Calculated properties

| Formula | Space group | Theory | Calculated direct band gap [eV] |
|---|---|---|---|
| Ce4Pu3O12 | P-1 | HSE06 | 0.60 |
| MgCuF5 | Immm, #71 | r²SCAN | 1.98 |